Calculated properties

## TaNbZn4Tl2 [P4/mmm, tetragonal], (110)-plane biaxial strain: -0.5%
PET-OMat-S (machine-learned potential) results
E(ε) − E(0): 0.520 meV per atom
⟨σ_∥⟩ (tension positive): -0.969 GPa

## SnGeSeTe [R3m, rhombohedral], (10-10)-plane biaxial strain: -1%
r2SCAN meta-GGA results
E(ε) − E(0): 1.116 meV per atom
⟨σ_∥⟩ (tension positive): -0.573 GPa

## YCrFeCoC [Pmmm, orthorhombic], -4.5% biaxial strain parallel to (001), zero out-of-plane strain
PET-OMat-S (machine-learned potential) results
E(ε) − E(0): 61.38 meV per atom
⟨σ_∥⟩ (tension positive): -20.16 GPa

## 4H-Ge [P63/mmc], +3% uniaxial strain along [0001], other dimensions held
SOGGA results
E(ε) − E(0): 8.187 meV per atom
uniaxial stress σ (positive in tension): 4.108 GPa